Within rVV10, CoPd2PtSe6 (space group R-3) (remark: doubtful: it includes the strain energy of another functional's geometry) is found to have an energy of mixing from CoPd3Se6 and CoPt3Se6 in the R-3 structure of 20.19 meV/atom.